DFT results

When Ni7MgSb2 (I4/mmm, No. 139) is calculated with DFT-r2SCAN, the unsigned quadrupole coupling constant (QCC) of Sb is 125 MHz and the frequency of the uppermost Sb NQR line is 37.4 MHz. When BiNbZr (I4/mmm, No. 139) is calculated with DFT-r2SCAN, the unsigned quadrupole coupling constant (QCC) of Nb is 90.4 MHz, the frequency of the uppermost Nb NQR line is 15.1 MHz, the EFG Vzz (Bi) is 0.86 ×10²¹ V/m², the Bi quadrupolar asymmetry parameter ηQ is 0.00, the unsigned quadrupole coupling constant (QCC) of Bi is 8.80 MHz and the frequency of the uppermost Bi NQR line is 1.47 MHz. We ran DFT-r2SCAN on Ca3Al3SbSi2O14 (P321) and found that its unsigned quadrupole coupling constant (QCC) of Al is 7.45 MHz, its frequency of the uppermost Al NQR line is 2.22 MHz, its EFG Vzz (Sb) is -3.83 ×10²¹ V/m², its Sb quadrupolar asymmetry parameter ηQ is 0.00, its unsigned quadrupole coupling constant (QCC) of Sb is 50.3 MHz and its frequency of the uppermost Sb NQR line is 15.1 MHz. When Mn2YbGe2 (I4/mmm, No. 139) is calculated with DFT-r2SCAN, the unsigned quadrupole coupling constant (QCC) of Ge is 43.7 MHz and the frequency of the uppermost Ge NQR line is 7.29 MHz. When indium niobate (C2/m, No. 12) is calculated with DFT-r2SCAN, the unsigned quadrupole coupling constant (QCC) of Nb is 17.1 MHz and the frequency of the uppermost Nb NQR line is 2.76 MHz. When NiMnP2 (Pmc21, No. 26) is calculated with DFT-r2SCAN, the unsigned quadrupole coupling constant (QCC) of Ni is 4.43 MHz and the frequency of the uppermost Ni NQR line is 2.27 MHz. When BiMgRaH (P3m1, No. 156) is calculated with r2SCAN+rVV10, the unsigned quadrupole coupling constant (QCC) of H is 0.018 MHz and the frequency of the uppermost H NQR line is 0.014 MHz. We ran r2SCAN+rVV10 on CuYPbTe3 (Cmcm, No. 63) and found that its unsigned quadrupole coupling constant (QCC) of Cu is 4.12 MHz and its frequency of the uppermost Cu NQR line is 2.07 MHz.